Computed values

Formula  System  Theory  Remark  Result
hydroxylated m-ZrO₂(1̄11) at a bridging OH coverage of 4.5 nm⁻²  surface Zr atom (bonded to 6 O, and to F of the adsorbate; 1.7 Å below the adsorbate-free surface's top heavy atom) beside reacted HF (split into F (on Zr) and H (on O)), coverage 0.75 per nm²  PBEsol ΔSCF on r2SCAN+rVV10 geometries  its lab check passed, but had no case like this; its calibration, in a metal, may not carry over; other products may be lower; less sure for a transition metal in a compound  binding energy Eb of the zirconium 3d5/2 level with respect to the vacuum level of the surface without adsorbates (calibrated to one measured line) 185.95 eV
silanol-terminated SiO₂ (α-cristobalite, (101) face) with 4.9 single ≡Si–OH sites per nm²  Zr atom (in C7H12NOZr; bonded to O, N and 5 C, and to O of the surface) of the adsorbed product of the step O-Zr(C5H5)(NMe2)2* + H2O → O-Zr(C5H5)(NMe2)(OH)* + HNMe2 (earlier: ZrCp(NMe2)3 binds at O-H and loses NMe2 as HNMe2), coverage 0.61 per nm²  PBEsol ΔSCF on r2SCAN+rVV10 geometries  its lab check passed, but had no case like this; its calibration, in a metal, may not carry over; the product may have lower forms; less sure for a transition metal in a compound  binding energy Eb of the zirconium 3d5/2 level with respect to the vacuum level of the surface without adsorbates (calibrated to one measured line) 186.57 eV
bare ZrN(100)  surface Zr atom (bonded to 6 N; 2.3 Å below the surface's top heavy atom; one of 13 alike)  r2SCAN ΔSCF on r2SCAN+rVV10 geometries  its lab check passed, but had no case like this; its calibration, in a metal, may not carry over  zirconium 3d5/2 electron binding energy below the Fermi level after calibration against a single experimental peak 179.58 eV
β-Si₃N₄(0001) termination carrying 6.0 NH₂ + 6.0 NH per nm²  Zr atom (bonded to 4 Cl, and to N of the surface) of intact adsorbed ZrCl4, coverage 0.67 per nm²  PBEsol ΔSCF on r2SCAN+rVV10 geometries  its lab check passed, but had no case like this; its calibration, in a metal, may not carry over; less sure, as electrons probably drifted into a level that the hole pulls down; less sure for a transition metal in a compound  binding energy Eb of the zirconium 3d5/2 level with respect to the vacuum level of the surface without adsorbates (calibrated to one measured line) 186.19 eV
Al₂O₃(0001) (α phase, clean surface)  Zr atom (bonded to 4 Cl, and to 3 O of the surface) of intact adsorbed ZrCl4, coverage 0.73 per nm²  PBEsol ΔSCF on r2SCAN+rVV10 geometries  its lab check passed, but had no case like this; its calibration, in a metal, may not carry over; less sure, as electrons probably drifted into a level that the hole pulls down; less sure for a transition metal in a compound  binding energy Eb of the zirconium 3d5/2 level with respect to the vacuum level of the surface without adsorbates (calibrated to one measured line) 187.54 eV
amorphous InGaZnO₄ surface at a coverage of 6.9 OH per nm²  Zr atom (bonded to 4 N, and to O of the surface) of intact adsorbed Zr(NMe2)4, coverage 0.86 per nm²  HSE06 ΔSCF on r2SCAN+rVV10 geometries  its lab check passed, but had no case like this; one small patch, and a learned potential made the glass; the surface is metastable, as it has a lower form; its calibration, in a metal, may not carry over; at best metastable, as a reacted form is lower; less sure for a transition metal in a compound  binding energy Eb of the zirconium 3d5/2 level with respect to the vacuum level of the surface without adsorbates (calibrated to one measured line) 185.49 eV